Calculations on Al(CH3)3 on Al/Ni-terminated NiAl(110) with 8.5 preadsorbed CO per nm² (0.94 nm² cell) with RPBE//rev-vdW-DF2 (remark: a rough estimate, and no saddle) yield an energy for the molecule to squeeze through the adlayer, with the gas-phase molecule as zero of 3.31 eV.
With RPBE//rev-vdW-DF2, we obtain for Ru(C2H5)Cp(CO)2 adsorbed on Ru(0001) precovered with 5.0 C2H5 per nm² (1.59 nm² cell) (remark: the search may have missed a lower arrangement of the layer; a rough estimate, and no saddle; the path's top lies elsewhere) an energy for the molecule to squeeze through the adlayer, with the gas-phase molecule as zero of 2.75 eV.
Calculations on Al(CH3)3(ads) on θ-CuAl2(001) (Al-term., 8.2 Cl/nm² preadsorbed) (1.46 nm² cell) with r2SCAN+rVV10//rev-vdW-DF2 (remark: a rough estimate, and no saddle; the path's top lies elsewhere) yield an energy for the molecule to squeeze through the adlayer, with the gas-phase molecule as zero of 0.15 eV.
Calculations on Ir(acac)(CO)2 adsorbed on Ir(111) precovered with 2.5 acac per nm² (1.61 nm² cell, acac: acetylacetonate) with rev-vdW-DF2 (remark: a rough estimate, and no saddle; the path's top lies elsewhere) yield an energy for the molecule to squeeze through the adlayer, with the gas-phase molecule as zero of 0.91 eV.